DFT results

GaSb (gallium antimonide), antimony monovacancy paired with a gallium monovacancy, charge -2, atom: Ga with 3 Sb at 2.61 to 2.62 Å, 3.2 Å from the defect by r2SCAN ΔSCF (remark: such values missed their lab check, which had only other elements; one k-point can split like atoms by about 0.3 eV; less sure, as charge may have moved towards the hole) => Ga 2p BE shift vs. pristine crystal 0.15 eV, final-state contribution to the Ga 2p core-level shift relative to the perfect crystal -0.10 eV
bare TiO₂(110) in the rutile structure, ordered monolayer of the alcohol C12H26O (R-OH → RO* + H*, R = dodecyl, H* on a surface anion), 1-molecule cell, 2.61 molecules/nm² by BEEF-vdW on rev-vdW-DF2 geometries (remark: not checked against measurements; sensitive to the slab's thickness) => reaction energy per molecule relative to the uncoated surface and gas-phase molecules (negative = favorable) -1.53 eV